DFT results

| Compound | Space group | System | Theory | Result |
|---|---|---|---|---|
| Rh7In | Fm-3m | - | PET-OMat-S (machine-learned potential) | minimum optical phonon frequency ω_min at the Γ point (imaginary modes negative) 93.57 cm⁻¹ |
| Ga2Al2As3Sb | Cmm2 | +3% [010] uniaxial strain, lateral dimensions fixed | r2SCAN | minimum optical phonon frequency ω_min at the Γ point (imaginary modes negative) 75.66 cm⁻¹ |
| Mg2Zn2Se3Te | Cm | - | PBEsol | minimum optical phonon frequency ω_min at the Γ point (imaginary modes negative) 47.43 cm⁻¹ |
| Cs3RbTe2 | P-4m2 | ε_biax = -0.75% in the (001) plane | vdW-DF3-opt1 | minimum optical phonon frequency ω_min at the Γ point (imaginary modes negative) 36.21 cm⁻¹ |
| ZrRu6Si4 | P-6m2 | - | HSE06 | minimum optical phonon frequency ω_min at the Γ point (imaginary modes negative) 96.43 cm⁻¹ |
| Hf2Ti2CN3 | P4mm | - | PBEsol | minimum optical phonon frequency ω_min at the Γ point (imaginary modes negative) 116.1 cm⁻¹; phonon-induced electrical resistivity parallel to the basal plane at 300 K 19.43 μΩ-cm; ρ_ph(300 K) along c 54.01 μΩ-cm; electron-phonon mass enhancement parameter λ 0.698; average distance an electron travels between collisions at 300 K 4.108 nm |
| Sc2IrCu | Fm-3m | - | MACE-MPA-0 (machine-learned potential) | minimum optical phonon frequency ω_min at the Γ point (imaginary modes negative) 80.77 cm⁻¹ |
| LaAuGa2Al4 | P4/mmm | - | PET-MAD-S 1.6 (machine-learned potential) | minimum optical phonon frequency ω_min at the Γ point (imaginary modes negative) 72.19 cm⁻¹ |